Computed values

At the DFT-r2SCAN level, K2NiF4-type Rb2ZnF4 (I4/mmm) shows a heat of formation of -2.87 eV atom⁻¹.

According to DFT-HSE06, Ba₃CoN₂O (P4/mmm, tetragonal) has a heat of formation of -1.11 eV atom⁻¹.

According to DFT (LDA), Hf2TiAlC4 (Pmmm) has a heat of formation of -0.48 eV atom⁻¹.

At the DFT-r2SCAN level, zinc aluminum sulfide (ZnAl₂S₄) (P4̄2m, tetragonal) shows a heat of formation of -1.21 eV atom⁻¹.

According to DFT-r2SCAN, intermetallic VCoGa₂ (P4/mmm, tetragonal) has a heat of formation of -0.19 eV atom⁻¹.

At the rev-vdW-DF2 level, Li5TaO5 (C2/m) (remark: doubtful: it includes the strain energy of another functional's geometry) shows a heat of formation of -2.51 eV atom⁻¹.

According to PET-MAD-S 1.6 (machine-learned potential), TlPF₆ (R3̄, rhombohedral) has a heat of formation of -2.73 eV atom⁻¹.

At the DFT-PBEsol level, YPO₂S (P3m1, trigonal) shows a heat of formation of -1.79 eV atom⁻¹.

At the DFT-HSE06 level, Cu₂Ga₂Te₃S (C2, monoclinic) shows a heat of formation of -0.48 eV atom⁻¹.

According to DFT-HSE06, copper oxide (Cu₂O) (P4₃2₁2, tetragonal) (remark: doubtful: it includes the strain energy of another functional's geometry) has a heat of formation of -0.35 eV atom⁻¹. In experiments on Cu2O (cubic, Pn-3m), the formation enthalpy is -168.6 kJ/mol.

At the DFT-r2SCAN level, HfSnGe₂O₈ (I4̄, tetragonal) shows a heat of formation of -2.28 eV atom⁻¹.

According to rSCAN, pseudobrookite MgTi₂O₅ (remark: doubtful: it includes the strain energy of another functional's geometry) has a heat of formation of -3.34 eV atom⁻¹. In the lab, it shows a formation enthalpy of -2509.3 kJ/mol (298 K, solution calorimetry).